DFT results

lead cadmium fluoride PbCdF4 (P4/mmm, #123) by PET-OMat-S+D3(BJ) (machine-learned potential) => volume per atom 15.4 Å³ per atom
AgNi2IO6 (R3, #146), biaxial ε∥ = +2%, (0001) plane by vdW-DF-cx (remark: not the ground state) => maximum site-projected spin moment 1.580 Bohr magnetons
C6H12O6Re2S2 (P-1, #2), pressurized to 4 GPa by HSE (remark: doubtful) => me* 2.21 m₀
Rh2ZnPtBi8 (I4/mmm) by HSE => calculated band-gap energy 0.00 eV